Calculated properties

| Formula | System | Method | Density of states within about 0.2 eV of the Fermi energy [states/eV per atom] | Fermi velocity averaged over the Fermi surface [10⁵ m/s] | Strain energy Es [meV/atom] | Shear stress component [GPa] |
|---|---|---|---|---|---|---|
| WC-type TaC | shear strain of +1.12% between the [11-20] and [1-100] directions | HSE06 hybrid DFT | 0.659 | 4.433 | 0.878 | 2.188 |